According to GGA-PBEsol, In7N4P3 (R3m, #160) has a formation energy of 0.06 eV atom⁻¹.

At the PBE+U level, NdVO4 (I41/amd, #141) shows a formation energy of -3.18 eV atom⁻¹.

According to PET-MAD-S 1.6 (machine-learned potential), Ta2MoGa (Fm-3m) has a formation energy of -0.06 eV atom⁻¹.

According to GGA-PBE, Au2PdPbO4 (I-4m2, #119) has a formation energy of -0.15 eV atom⁻¹.

According to LDA, WAsI (P-6m2, #187) has a formation energy of 0.24 eV atom⁻¹.

According to PBE+D3, ordered Sn0.5Ge1.5SiN4 (Pm, #6) (remark: doubtful: it includes the strain energy of another functional's geometry) has a formation energy of -0.36 eV atom⁻¹.

According to PBE+D3(BJ), AuTeI (P21/c, #14) has a formation energy of -0.22 eV atom⁻¹.

According to PET-OMAD-S+D3(BJ) (machine-learned potential), ordered MgSn0.5Si0.5N2 (I-4, #82) has a formation energy of -0.94 eV atom⁻¹.